Calculations on triclinic NbS2I2 (P-1) with r2SCAN+rVV10 yield a mh* (9° from c) of 1.3 m_0, a hole effective mass mh* at 14° to the [1−11] axis of 2.3 m_0 and a hole effective mass mh* at 23° to the [110] axis of 5.0 m_0.
With r2SCAN+rVV10, we obtain for rhombohedral GdAt3 (R-3) an ab-plane hole mass of 1.9 m_0 and a c-axis hole mass mh,c of 0.47 m_0.
With r²SCAN, we obtain for CeRh2O5 (Pnma) a hole effective mass along a of 2.6 m_0, a mh* along b of 8.1 m_0 and a c-axis hole mass mh,c of 13 m_0.
Calculations on Sr2CaTi3O9 (Fmm2) with r²SCAN yield a c-axis hole mass mh,c of 1.2 m_0, a hole effective mass along a of 2.8 m_0 and a mh* along b of 3.4 m_0.
With r²SCAN, we obtain for triclinic LaSe2F (P-1) a hole mass 5° off the a-axis of 0.88 m_0, a hole effective mass at 14° from the normal to the ac plane of 2.4 m_0 and a mh* (14° from c) of 5.5 m_0.
Calculations on monoclinic CdTeAt (C2/m) with r2SCAN+rVV10 yield a mh* along b of 0.25 m_0, a hole effective mass mh* at 13° to the [101] axis of 1.1 m_0 and a hole effective mass mh* at 15° to the [10−1] axis of 6.2 m_0.
With r²SCAN, we obtain for monoclinic Na2MgNpS4 (P2/m) a hole mass 5° off the a-axis of 2.1 m_0, a mh* along b of 2.1 m_0 and an effective mass of holes at 5° to the ab-plane normal of 15 m_0.
Calculations on RbLiFe2Cl8 (C2/m) with r2SCAN+U+rVV10 yield a mh* along b of 1.9 m_0 and a hole mass 3° off the a-axis of 7.0 m_0.
With r²SCAN, we obtain for La2BiO5 (C2) a hole effective mass mh* at 17° to the [10−1] axis of 3.5 m_0, a hole effective mass mh* at 17° to the [101] axis of 4.4 m_0 and a mh* along b of 12 m_0.
Calculations on CuV2O6 (C2/c) with r²SCAN yield a mh* (2° from c) of 21 m_0, a hole mass 2° off the bc-plane normal of 27 m_0 and a mh* along b of 33 m_0.
With r²SCAN, we obtain for monoclinic Ag3HgBr2F6 (C2/m) a mh* along b of 0.57 m_0, a mh* (5° from c) of 1.3 m_0 and a hole mass 5° off the bc-plane normal of 1.9 m_0.
Calculations on triclinic Na2AgSrF8 (P-1) with r²SCAN yield a mh* along b of 0.93 m_0 and a hole mass 2° off the bc-plane normal of 21 m_0.
Calculations on NaOH·H2O (Pbca) with r2SCAN+rVV10 yield a hole effective mass along a of 6.9 m_0, a c-axis hole mass mh,c of 10 m_0 and a mh* along b of 29 m_0.
With r2SCAN+rVV10, we obtain for KZnRuCl6 (P312) an ab-plane hole mass of 11 m_0 and a c-axis hole mass mh,c of 11 m_0.
Calculations on monoclinic K3Sc2InO6 (C2/m) with r²SCAN yield a hole mass 2° off the a-axis of 2.9 m_0, a mh* along b of 3.2 m_0 and an effective mass of holes at 2° to the ab-plane normal of 9.0 m_0.
Calculations on orthorhombic La3PuO4Cl4 (Pmm2) with r²SCAN yield a hole effective mass along a of 12 m_0.